Simulation summary

amorphous SiO<sub>2</sub> with a surface OH concentration of 4.1 per nm², reaction O-H* + O-Cu(acac)* → (O)2Cu* + Hacac (later ligand exchange; following O-H* + Cu(acac)2 → O-Cu(acac)* + Hacac; the grafted Cu is bonded to one O and one OH of the surface), surface cell area 1.45 nm² by transition-state theory on ωB97M-V//r²SCAN+rVV10 (remark: r2SCAN+rVV10 missed its lab check on barriers; may be largely strain; one patch of a glass that a learned potential made; the products lie above the transition state) => log10 of the rate constant of crossing the barrier in s⁻¹ (100 °C) 1.4, log10 of the rate constant of crossing the barrier in s⁻¹ (200 °C) 3.6, log10 of the rate constant of crossing the barrier in s⁻¹ (300 °C) 5.1, log10 of the rate constant of crossing the barrier in s⁻¹ (400 °C) 6.1